Computed values

Calculations on Cr4MgS8 in F-43m with time-dependent r²SCAN yield a main peak of electron energy loss by TDDFT of 21.5 eV.
With time-dependent r²SCAN, we obtain for RuP in Pnma a main peak of electron energy loss by TDDFT of 24.8 eV.
With time-dependent r²SCAN, we obtain for β-Sn in I41/amd a main peak of electron energy loss by TDDFT of 13.6 eV.
Calculations on Ba3MgIr2O9 in P63/mmc with time-dependent r²SCAN yield a main peak of electron energy loss by TDDFT of 27.6 eV.
Calculations on Cr2TcS4 in C2/m with time-dependent r²SCAN yield a main peak of electron energy loss by TDDFT of 23.4 eV.
With time-dependent r²SCAN, we obtain for Hf4C3N in R-3m a main peak of electron energy loss by TDDFT of 22.4 eV.
Calculations on L10 AlMn with time-dependent r²SCAN yield a main peak of electron energy loss by TDDFT of 17.8 eV.
Calculations on Co4MnS8 in C2/m with time-dependent r²SCAN yield a main peak of electron energy loss by TDDFT of 23.5 eV.
Calculations on U3Ru4P4 in Immm with time-dependent r²SCAN yield a main peak of electron energy loss by TDDFT of 26.4 eV.
With time-dependent r²SCAN, we obtain for MnRa2S3 in Pnma a main peak of electron energy loss by TDDFT of 22.8 eV.
Calculations on Pt5HfP in P4/mmm with time-dependent r²SCAN yield a main peak of electron energy loss by TDDFT of 27.2 eV.
Calculations on OsV in Pm-3m with time-dependent r²SCAN yield a main peak of electron energy loss by TDDFT of 27.4 eV.
With time-dependent r²SCAN, we obtain for Ca2LaRuO6 in Pc a main peak of electron energy loss by TDDFT of 36.0 eV.
Calculations on Al3BP4 in P-43m with time-dependent r²SCAN yield a main peak of electron energy loss by TDDFT of 17.8 eV.
Calculations on Zn3NiY3Ge2 in P-62m with time-dependent r²SCAN yield a main peak of electron energy loss by TDDFT of 15.3 eV.
Calculations on AlCuOTe in P4/nmm with time-dependent r²SCAN yield a main peak of electron energy loss by TDDFT of 19.4 eV.
With time-dependent r²SCAN, we obtain for WLu6O12 in R-3 a main peak of electron energy loss by TDDFT of 17.1 eV.
With time-dependent r²SCAN, we obtain for Al2Ir2O7 in I-4m2 a main peak of electron energy loss by TDDFT of 30.4 eV.
Calculations on perovskite TcCaO3 with time-dependent r²SCAN yield a main peak of electron energy loss by TDDFT of 35.1 eV.
Calculations on GaPu2 in P63/mmc with time-dependent r²SCAN yield a main peak of electron energy loss by TDDFT of 13.7 eV.
Calculations on Sc4MnSe7 in Cm with time-dependent r²SCAN yield a main peak of electron energy loss by TDDFT of 18.9 eV.
Calculations on EuB2S4 in P21/c with time-dependent r²SCAN yield a main peak of electron energy loss by TDDFT of 20.3 eV.
With time-dependent r²SCAN, we obtain for orthorhombic CrHoO3 a main peak of electron energy loss by TDDFT of 37.1 eV.
Calculations on GeMoO4 in I41md with time-dependent r²SCAN yield a main peak of electron energy loss by TDDFT of 26.2 eV.